First-principles data

Crystal & Symmetry & Case & Theory & Remark & Result \\
\hline
a single Cl adatom on monolayer 1T-SnS2 & - & - & PBEsol & the same calculation in r2SCAN+rVV10 missed its lab check on barriers & lowest-barrier direction's hop activation energy 0.343 eV \\
amorphous In-Ga-Zn oxide (In:Ga:Zn = 2:3:1) & - & O atom (bonded to 1 Ga and 2 Zn; 3.08 Å from the defect) at an O vacancy (charge +2; the missing O was bonded to 2 In and 1 Ga; nearest metals In at 1.7 Å, Ga at 2.1 Å, In at 2.5 Å, Ga at 2.8 Å and Zn at 3.0 Å) & HSE06 on r2SCAN geometries & such values missed their lab check; a learned potential made the glass; includes a lasting rearrangement of the glass & ¹⁷O QCC (C_Q) 6.83 MHz \\
clean Ge(100)-p(2×2) surface with asymmetric dimers & - & C atom (in C9H17N2Zr; bonded to 3 H and N; one of 4 alike) of the adsorbed product of the step ZrCp(NMe2)3 → Zr(C5H5)(NMe2)2* + NMe2*, at a coverage of 0.78/nm² & PBEsol ΔSCF on r2SCAN+rVV10 geometries & not checked against measurements; the product may have lower forms & C 1s core-level shift (CLS) referenced to C with 3 H and one N as bonded neighbors in an isolated ZrCp(NMe2)3 molecule -0.32 eV \\
Ti$_{60}$W$_{15}$N$_{25}$ as a non-crystalline solid & - & melt-and-quench structure, atoms held fixed & r2SCAN + Kubo-Greenwood on PBEsol geometries & this method missed its lab check on glasses; a learned potential made the glass & electrical resistivity in the T → 0 limit 200 μΩ cm \\
single Zn adatom on diamond(111) with one H on each top C atom & - & - & rev-vdW-DF2 & the same calculation in r2SCAN+rVV10 missed its lab check on metal adatoms & E$_{ads}$ (vs. isolated atom, negative = bound) -0.116 eV \\
monoclinic HfO$_{2}$ & - & niobium–vacancy complex (Nb$_\text{Hf}$–V$_\text{O}$), charge-state-specific ground-state geometry & r2SCAN & not checked against measurements & Ω$_{rel}$ for q = -1 with E$_{F}$ at the valence-band maximum 1.0 Å^3; V$_{rel}$ (q = -1, E$_{F}$ = CBM) 0.1 Å^3 \\
dissociation of adsorbed CH$_{3}$OH into adsorbed CH$_{3}$O and H on O-precovered Rh(111) (11.9 O atoms per nm²) & - & surface cell area 1.01 nm² & RPBE//rev-vdW-DF2 & - & E$_{TS}$ − E$_{IS}$, with the adsorbed reactant as initial state 1.61 eV; transition-state energy relative to the separately adsorbed products 0.32 eV; apparent activation energy relative to the gas-phase reactant 1.50 eV; change in transition-state energy from the clean surface, with both energies relative to the gas 0.59 eV \\
lone aluminum adatom at a B step on Al(111) whose edge has zinc in every second site & - & - & transition-state theory on r2SCAN+rVV10 & this method missed its lab check on barriers; the adatom is metastable, as it's lower once it enters or rearranges the surface; the added element's arrangement is assumed; only a scale, as the barrier is under 3 kT & step-down hop rate per path at 25 °C 4.1e+11 s⁻¹; step-down hop rate per path at 100 °C 6e+11 s⁻¹; step-down hop rate per path at 250 °C 9.2e+11 s⁻¹; step-down hop rate per path at 400 °C 1.2e+12 s⁻¹ \\
HfZrO4 & Pc & S on O's site, polar orthorhombic phase, Hf and Zr in alternate (001) planes, charge -1, spin 1/2, on the O site with 1 Hf and 2 Zr at a mean 2.11 Å, about C1 symmetry, nucleus: Zr with 6 O at 2.10 to 2.38 Å and 1 S at 2.37 Å, with the most spin & DD-PBE0 on HSE06 geometries & not checked against measurements & quadrupole interaction constant eQV_zz/h for zirconium-91 -46.9 MHz \\
alpha-Al2O3 & R-3c & Mg on Al's site next to Si on Al's site, charge -1, spin 1/2, about C1 symmetry, nucleus: Si with 3 O at 1.69 to 1.74 Å, part of the defect and with the most spin & DD-PBE0 on HSE06 geometries & this charge is never the stable one; the isotropic part lacks core polarization & A$_{iso}$(²⁹Si) -2526 MHz; axial component b of the ²⁹Si hyperfine tensor (A∥ = a + 2b) -50.3 MHz \\
rutile TiO$_{2}$ & - & gold substituting for titanium, spin moment 1 μB at q = 0, 0 μB at q = -1, metastable structure at q = 0 and -1 & DD-r2SCAN & one charge is never the lowest (negative U); depends on the cell's size; a lower state was found; such values missed their lab check & vertical emission energy for radiative electron capture at charge state 0 0.91 eV; vertical excitation energy from the defect level to the CBM, initial charge state -1 2.57 eV \\
initially bare Si(100), with buckled dimers (p(2×2)), after adsorbing 6.8 N per nm² & - & reaction N(g) → N(surface), 1.18 nm² cell & HSE06//r2SCAN+rVV10 & r2SCAN+rVV10 missed its lab check on metals; a rebuilt layer, which a real surface needn't reach & average reaction energy from zero to this coverage -6.11 eV \\
F at the Σ27 (115)[1-10] symmetric tilt grain boundary in fcc Cu & - & one solute atom per 1.00 nm² & PBEsol & the same calculation in r2SCAN missed its lab check & minimum segregation energy over all sites, relative to a substitutional site in bulk Cu (negative if bound) -0.36 eV \\
adsorbate-free Ti(0001) surface & - & ordered monolayer of the amine C18H39N (R-NH2 → RNH2*, R = octadecyl), molecules packed at 3.85 per nm², 2 to a cell & rev-vdW-DF2 & not checked against measurements; r2SCAN+rVV10's magnetism here may be an artefact & φ (uncoated substrate) 4.58 eV \\
gaseous GaH2(NH3) & - & name: amminedihydridogallium & binary-encounter-Bethe (BEB) theory on G0W0 levels//ωB97X-D3(BJ) & not checked against measurements & electron energy E$_{max}$ at peak ionization cross section 66 eV \\
(100) surface of rock salt (Fm-3m) GaN & - & Δμ(H2O) of -1.0 eV w.r.t. an isolated water molecule at 0 K, minimum-energy termination located & r2SCAN+rVV10 & not checked against measurements & water surface coverage 5.6 H2O per nm² \\
a-In–Ga–Zn–O with cation ratio In:Ga:Zn = 5:1:6 & - & In atom (neighbours O at 2.10, 2.15, 2.27, 2.29 and 2.38 Å; H at 2.02 Å; nearest metal In at 3.31 Å; 2.02 Å from the defect) at an O vacancy holding one H (charge 0; as H on metal; the missing O was bonded to 2 In and 2 Zn; nearest metals In at 1.6 Å, In at 2.1 Å, Zn at 2.3 Å, Zn at 3.1 Å and Zn at 3.5 Å) & r2SCAN & not checked against measurements; a learned potential made the glass; it may ionize in a larger cell; this method's Ga and In couplings were 30 to 70% too small in two measured radicals; the isotropic part lacks core polarization; this form is never the stable one in HSE06 & a$_{iso}$(¹¹⁵In) 45.1 MHz; weakest principal hyperfine coupling to the indium-115 nucleus 39.1 MHz; ¹¹⁵In hyperfine coupling tensor principal component (intermediate in magnitude) 39.9 MHz; largest-magnitude eigenvalue of the In-115 hyperfine matrix 56.2 MHz \\
monoclinic Ga$_{2}$O$_{3}$ & - & yttrium substituting for gallium, oct. Ga site, charge state 0 & r2SCAN + T-matrix & not checked against measurements & lowest phonon scattering resonance frequency (sharp or broad) from phase-shift analysis 2.6 THz \\
substitutional B on the Ni site in amorphous Ni$_{50}$Ta$_{50}$ & - & site-averaged & r2SCAN & this method missed its lab check; a learned potential made the glass; only 2 sites gave a value; sites were chosen for an easy hop of the host's atom & relative activation energy for vacancy hopping vs Ni (barrier difference less binding) -0.54 eV \\
180°-twisted (antiparallel) PtS$_{2}$ bilayer whose stacking slides from AbC AcB to AbC BaC & - & stacking order: bottom → top, anions: uppercase & rev-vdW-DF2 & not checked against measurements; this method probably binds layers somewhat too strongly & interlayer binding energy E$_{b}$ 20.73 meV Å⁻²; sliding barrier ΔE 25.22 meV per unit cell; energy barrier per unit area for interlayer sliding 2.316 meV Å⁻² \\
MgO & Fm-3m & vanadium (V, which isn't a vacancy) on Mg's site, net spin 2 μB at charge +1 and 3 μB at charge 0 & HSE06 & - & trap level E$_{t}$ − E$_{v}$ (+/0) 3.71 eV; trap depth E$_{c}$ − E$_{t}$ (+/0) 2.83 eV \\
Si-N bond breaking by H2O (aqueous, Si3N4 cluster model SiF$_{3}$-N(SiH$_{3}$)$_{2}$) & - & associative pathway in pure water, 6 extra explicit H2O & PBE0-D3(BJ)/SMD//B3LYP-D4 & this method missed its lab check & ΔG$_{TS4}$ relative to the sum of the isolated reactants (Si-N scission, T = 25 °C) 13.4 kJ/mol; Gibbs energy ΔG of the post-reactive complex relative to the reactants at infinite separation (25 °C) -19.1 kJ/mol \\
amorphous SiO2 with 4.1 OH per nm² & - & etch step (*O)SiF3 + CHF3(g) → *OCHF2 + SiF4(g) (CHF3 breaking the last Si-O back bond; once the site has reacted with 2 HF), at the Si that starts bonded to F at 1.56, F at 1.57, F at 1.57 and O at 1.60 Å, whose 1.60 Å bond breaks, 1.45 nm² cell & transition-state theory on rev-vdW-DF2//r2SCAN+rVV10 & r2SCAN+rVV10 missed its lab check on barriers; one patch of a glass that a learned potential made; one site of one small amorphous model; the saddle may be that of another motion; the surface is metastable, as it has a lower form & base-10 logarithm of the reaction rate in s⁻¹ per unoccupied site, starting from the gaseous reactant at 1 Torr and 25 °C -28.0; base-10 logarithm of the reaction rate in s⁻¹ per unoccupied site, starting from the gaseous reactant at 1 Torr and 250 °C -15.3; base-10 logarithm of the reaction rate in s⁻¹ per unoccupied site, starting from the gaseous reactant at 1 Torr and 600 °C -8.2; base-10 logarithm of the first-order rate constant in s⁻¹ for reaction of the adsorbed reactant at 25 °C -20.7; base-10 logarithm of the first-order rate constant in s⁻¹ for reaction of the adsorbed reactant at 250 °C -6.5; base-10 logarithm of the first-order rate constant in s⁻¹ for reaction of the adsorbed reactant at 600 °C 1.1 \\
adsorbate-free Pt(111) surface & - & ordered monolayer of the amine C10H6F17N (R-NH2 → RNH2*, R = 1H,1H,2H,2H-perfluorodecyl) & optB88-vdW on rev-vdW-DF2 geometries & not checked against measurements; a small difference, which magnifies errors & incremental reaction energy per added molecule (2.50 → 3.00 nm⁻², negative if exothermic) -1.8 eV; incremental reaction energy per added molecule (3.00 → 3.75 nm⁻², negative if exothermic) -1.8 eV \\